First-principles data

## t-ZrO₂ (101) slab in vacuum (P42/nmc, 6 cation layers), indexed on a 3.6 × 3.6 × 5.2 Å cell, with 2 H2O taken up on each face, doped with 2 Y for Zr and 1 O vacancy per 45 Å² cell, dopants in the second cation layer
r2SCAN+rVV10 results
remark: this method missed its lab check; includes a lasting rearrangement of the host
segregation energy from the film's middle (negative if favorable): -0.269 eV per Y